DFT results

When KAs4O6Br (P6/mmm) is calculated with r2SCAN with spin–orbit coupling, the valence spin splitting is 0.00 meV, the valence spin splitting coefficient α is 0.00 eV Å, the conduction spin splitting is 0.00 meV and the conduction spin splitting coefficient α is 0.00 eV Å.
When Cs4RbCuO2Se (P4/mmm) is calculated with r2SCAN with spin–orbit coupling, the valence spin splitting is 0.00 meV, the valence spin splitting coefficient α is 0.00 eV Å, the conduction spin splitting is 0.00 meV and the conduction spin splitting coefficient α is 0.00 eV Å.
When CsCeAuTe3 (Cmcm) is calculated with r2SCAN with spin–orbit coupling, the valence spin splitting is 0.00 meV, the valence spin splitting coefficient α is 0.00 eV Å, the conduction spin splitting is 0.00 meV and the conduction spin splitting coefficient α is 0.00 eV Å.
When BNH2F2 (Cmc2_1) is calculated with r2SCAN with spin–orbit coupling, the valence spin splitting is 0.00 meV and the conduction spin splitting is 0.00 meV.
When TlGeON (Pca2_1) is calculated with r2SCAN with spin–orbit coupling, the valence spin splitting is 0.00 meV and the conduction spin splitting is 37 meV.
We ran r2SCAN with spin–orbit coupling on AuTeO4 (C2/m) and found that its valence spin splitting is 0.00 meV, its valence spin splitting coefficient α is 0.00 eV Å, its conduction spin splitting is 0.00 meV and its conduction spin splitting coefficient α is 0.00 eV Å.
We ran r2SCAN with spin–orbit coupling on C15H16O5 (P-1) and found that its valence spin splitting is 0.00 meV, its valence spin splitting coefficient α is 0.00 eV Å, its conduction spin splitting is 0.00 meV and its conduction spin splitting coefficient α is 0.00 eV Å.
We ran r2SCAN with spin–orbit coupling on AgInGe2O6 (C2/c) and found that its valence spin splitting is 0.00 meV, its valence spin splitting coefficient α is 0.00 eV Å, its conduction spin splitting is 0.00 meV and its conduction spin splitting coefficient α is 0.00 eV Å.
We ran r2SCAN with spin–orbit coupling on NaHg2IO6 (R-3) and found that its valence spin splitting is 0.00 meV, its valence spin splitting coefficient α is 0.00 eV Å, its conduction spin splitting is 0.00 meV and its conduction spin splitting coefficient α is 0.00 eV Å.
When K5H3Cl2 (C2/m) is calculated with r2SCAN with spin–orbit coupling, the valence spin splitting is 0.00 meV, the valence spin splitting coefficient α is 0.00 eV Å, the conduction spin splitting is 0.00 meV and the conduction spin splitting coefficient α is 0.00 eV Å.
When Na3LaAc2S6 (C2/m) is calculated with r2SCAN with spin–orbit coupling, the valence spin splitting is 0.00 meV, the valence spin splitting coefficient α is 0.00 eV Å, the conduction spin splitting is 0.00 meV and the conduction spin splitting coefficient α is 0.00 eV Å.
When C11H14BrNO2 (P-1) is calculated with r2SCAN with spin–orbit coupling, the valence spin splitting is 0.00 meV, the valence spin splitting coefficient α is 0.00 eV Å, the conduction spin splitting is 0.00 meV and the conduction spin splitting coefficient α is 0.00 eV Å.